DFT results

Within HSE, a sheet of Bi4Sb2Te9 is found to have an electron affinity of 4.25 eV.
A sheet of InGaSSe was studied in HSE (remark: doubtful), where its electron affinity equals 3.97 eV.
Within TPSS, a sheet of Bi3Sb3Se2STe6 (remark: doubtful) is found to have an electron affinity of 4.87 eV.
Within GGA-PBE, a 2D form of WSSe (in-plane strain: +1%, biaxial) is found to have an electron affinity of 3.89 eV.
A 2D form of InSb$_3$Te$_6$ was studied in GGA-PBEsol (remark: doubtful), where its electron affinity equals 4.82 eV.
A 2D form of GaTlSSe was studied in r²SCAN (remark: doubtful), where its electron affinity equals 4.50 eV.
Within PW91, a 2D form of SnTi$_2$ZrS$_8$ (in-plane strain: +2%, biaxial) is found to have an electron affinity of 5.89 eV.
Within GGA-PBEsol, a 2D form of MoTe$_2$ is found to have an electron affinity of 3.71 eV.
Within LDA, a 2D form of SnGeSe$_2$ (uniaxial strain ε$_{xx}$ = +2%, x ∥ shortest lattice vector) (remark: doubtful) is found to have an electron affinity of 3.87 eV.
Within WC, a sheet of BiSbSe3 (+1.2% biaxial strain in its plane) is found to have an electron affinity of 5.21 eV.
A sheet of WS2 was studied in r²SCAN, where its electron affinity equals 4.03 eV.
A 2D form of Sn$_2$Ge$_2$S$_3$Te was studied in rev-vdW-DF2 (remark: doubtful), where its electron affinity equals 4.39 eV.